Calculated properties

r2SCAN with semicore states predicts that a Ga atom (bonded to 4 O at 1.81 to 1.90 Å) in glassy Ga2O3 (defect-free, quenched sample 2) (remark: such values missed their lab check; a learned potential made the glass) has a quadrupole coupling C_Q of ⁷¹Ga of 28.8 MHz.
HSE06 gives O at an interstitial site in amorphous In-Ga-Zn oxide (In:Ga:Zn = 3:1:1 at. ratio) (at a site where it rests at charge 0 as a peroxide ion, with O bonded to Zn at 1.96 Å, In at 2.22 Å, In at 2.26 Å, and O bonded to Ga at 2.03 Å, Zn at 2.05 Å, In at 2.59 Å, Fermi level at the conduction band minimum, against ½O2) (remark: a learned potential made the glass; not checked against measurements, and a related check on crystals missed; one site in one model) a formation energy (charge 0) of 0.97 eV and a formation energy (charge -2) of -0.73 eV.
r2SCAN (VASP) predicts that S on Si's site at the double Shockley stacking fault (6,2) on (0001) in SiC (space group P63mc) (4H polytype, Zhdanov numbers counted towards the Si face, charge 0) (remark: not checked against measurements; a lower structure may be missing) has a segregation energy (on the site nearest the fault plane, negative if bound, from the bulk's cubic site) of -0.133 eV and a segregation energy (on the lowest site near the fault, negative if bound, from the bulk's cubic site) of -0.145 eV.
LDA predicts that an anatase-based superlattice with TiO2 and GeO2 layers parallel to the (100) plane (1 and 1 cation planes in turn, stress-free) (remark: not checked against measurements) has an energy relative to 0.5 anatase TiO2 + 0.5 rutile GeO2 of 161.6 meV per formula unit.
ωB97X-D3(BJ) predicts that the gas-phase formation of SiHCl2CH3 and Al(CH3)2Cl from SiHCl3 and Al(CH3)3 via ligand exchange has an activation entropy at 298 K and 1 bar (from separated reactants, singlet path) of -188.3 J/(mol K) and a zero-point contribution to the activation enthalpy (from separated reactants, singlet path) of 8.8 kJ/mol.
ωB97M-V/SMD//B3LYP-D4 with no outer waters gives the neutral complex [MnF2(H2O)4] in water (octahedral, sextet) a HOMO energy of -8.405 eV, a LUMO energy (may be a diffuse state) of 0.590 eV, a continuum solvation energy of -169.9 kJ/mol and a dipole moment of 5.13 D.
rev-vdW-DF2 predicts that the band of the N-H stretch of weakly hydrogen-bonded NH bonded to two Si (one mode per cell) at the reacting site after the step N-H* + SiMe3(NMe2) → N-SiMe3* + HNMe2 on Si(100)-(2×1), with one NH2 and one H on each dimer, and every NH2 on the same side of the row (1.2 nm² cell) (remark: the product may have lower forms) has a harmonic wavenumber of 3240 cm-1.
rev-vdW-DF2//r2SCAN+rVV10 gives methoxytrimethylsilane adsorbed on bare Ru(0001) (1.01 nm² cell) (remark: this method missed its lab check on desorption) a molecular adsorption energy (negative if bound) of -0.74 eV.
PBEsol predicts that rutile TiO2 ((100) film clamped to the lattice of WO2, space group C2) (remark: not checked against measurements) has a lowest zone-center optical phonon (24-atom cell, no LO-TO splitting) of 52 cm-1 and a highest zone-center optical phonon (24-atom cell, no LO-TO splitting) of 795 cm-1.
PBEsol predicts that Cd on Ti's site in rock-salt TiC (space group Fm-3m) (remark: not checked against measurements) has a change in formation energy at a hydrostatic volume change of -1.5% of 166 meV, a change in formation energy at a hydrostatic volume change of +1.5% of -164 meV, a change in formation energy at -2% biaxial strain in the (001) plane of 284 meV, a change in formation energy at +2% biaxial strain in the (001) plane of -382 meV, a change in formation energy at -1% strain under uniaxial stress along [100] of 61 meV and a change in formation energy at +1% strain under uniaxial stress along [100] of -79 meV.
RPBE//rev-vdW-DF2 gives the reaction Mo(N(CH3)2)* → Mo* + N(CH3)2* on Mo(111) (remark: this method puts whole depositions too far uphill) a reaction energy (each species adsorbed separately) of 0.45 eV.
r2SCAN+rVV10 predicts that single K atom on defective monolayer h-BN (free-standing, 4-atom vacancy: one N and its three first neighbours) (where it lands) (remark: this method missed its lab check) has a distance from the sheet's mid-plane of 1.33 Å.